Calculated properties

Compound & Case & Method & Remark & Result \\
\hline
cleavage of the Si–N bond by H$_3$PO$_4$ in water for the SiF$_3$-N(CH$_3$)SiH$_3$ cluster model of SiCN & extra explicit waters: 3, etchant: 1 M, mechanism: associative & PBE0-D3(BJ)/SMD//B3LYP-D4 & this method missed its lab check & Gibbs free energy of the third intermediate (adduct) relative to the separated reactants at 25 °C -29.3 kJ mol⁻¹; ΔG(separated reactants → product complex) at 25 °C -57.2 kJ mol⁻¹ \\
wurtzite AlN & Hf$_{\mathrm{Al}}$–Y$_{\mathrm{Al}}$ pair, charge -1, spin 1, about Cs symmetry, nucleus: Y with 5 N at 2.18 to 2.97 Å, part of the defect, 2.92 Å from the atom with the most spin & r2SCAN on HSE06 geometries & hardly checked against measurements for such a metal; the orbital term is left out, and may be large; the isotropic part lacks core polarization & isotropic part of the ⁸⁹Y hyperfine tensor -14.9 MHz; A$_{dip}$(⁸⁹Y) (A∥ = A$_{iso}$ + 2A_dip) -3.57 MHz \\